{"formula": "TaFe4Sn", "sg": "No. 216", "xc": "DFT-r2SCAN", "V_zz(Ta) [×10²¹ V/m²]": 0.00, "V_zz(Fe) [×10²¹ V/m²]": -10.5, "quadrupole asymmetry parameter for iron": 0.00, "V_zz(Sn) [×10²¹ V/m²]": 0.00}
{"formula": "ordered Ba0.25Ca0.75Se", "sg": "No. 194", "xc": "r2SCAN+rVV10", "average QTAIM charge of Ba [e]": 1.39, "average QTAIM charge of Ca [e]": 1.51, "average QTAIM charge of Se [e]": -1.48}
{"formula": "Ag4ZnGa5", "sg": "C2/m", "xc": "DFT-r2SCAN", "number of electrons in occupied 4d states per Ag atom": 9.8, "silver 4d band centre (filled states only, Fermi level at zero) [eV]": -5.26, "number of electrons in occupied 3d states per Zn atom": 10, "zinc 3d band centre (filled states only, Fermi level at zero) [eV]": -7.87, "number of electrons in occupied 4s states per Ga atom": 1.2, "gallium 4s band centre (filled states only, Fermi level at zero) [eV]": -6.37}
{"formula": "SiAs", "sg": "No. 36", "xc": "r2SCAN+rVV10", "average Bader volume per Si atom [Å3]": 15.1, "average Bader volume per As atom [Å3]": 30.9}
{"formula": "CaYBi", "sg": "I4/mmm", "xc": "r2SCAN+rVV10", "J_s [T]": 0.082, "spin polarization at E_F [%]": 56}
{"formula": "Ca2IrCuGa", "sg": "No. 44", "xc": "DFT-r2SCAN", "Im ε_inter at ħω = 0.5 eV": 70, "Im ε_inter at ħω = 0.75 eV": 34, "Im ε_inter at ħω = 1 eV": 23, "Im ε_inter at ħω = 1.25 eV": 16, "Im ε_inter at ħω = 1.5 eV": 9.6, "Im ε_inter at ħω = 2 eV": 11}
{"formula": "Pr2ZnGeO6", "sg": "No. 148", "xc": "r2SCAN shifted to the HSE06 gap", "ordinary refractive index at 589 nm": 2.10, "refractive index at 589 nm for light polarized along c": 2.04}
{"formula": "Nb14IrPt", "sg": "No. 65", "xc": "DFT-r2SCAN", "450 nm reflectance [%]": 56, "550 nm reflectance [%]": 65, "633 nm reflectance [%]": 67, "650 nm reflectance [%]": 67}
{"formula": "SrFeCmHfO6", "sg": "F-43m", "xc": "r2SCAN+U", "largest sphere-integrated spin magnetisation [Bohr magnetons]": 6.77}
{"formula": "ordered Sc3CSe1.5S0.5", "sg": "No. 12", "xc": "DFT-r2SCAN", "Sc 3d PDOS at E_F (states/eV/Sc atom)": 0.60, "C 2p PDOS at E_F (states/eV/C atom)": 0.056, "Se 4p PDOS at E_F (states/eV/Se atom)": 0.059, "S 3p PDOS at E_F (states/eV/S atom)": 0.033}
{"formula": "NaMnVCl6", "sg": "No. 163", "xc": "r2SCAN+U", "E_form [eV/atom]": -1.68}
{"formula": "HfTi4N", "sg": "No. 15", "xc": "DFT-r2SCAN", "bulk modulus K [GPa]": 141}